Computed values

## Rb₅NaO₂Te in P4/mmm
SevenNet-l3i5 (machine-learned potential) results
C44: 6.79 GPa
Poisson's ratio (Voigt–Reuss–Hill average): 0.301
speed of sound (longitudinal, polycrystalline): 2.913 km/s
isotropic aggregate VS: 1.555 km/s
elastic-constant Debye temperature TD: 156.2 K

## GaBNP in P3m1, under 2 GPa pressure
r2SCAN results
lattice parameter along the a axis: 3.176 Å
cell length c: 5.342 Å
ρ: 4.465 g/cm³
average nearest-neighbor distance ⟨dNN⟩: 1.774 Å
shortest bond length from N to its first coordination sphere: 1.581 Å
longest N–X distance (X = first-shell neighbor): 1.581 Å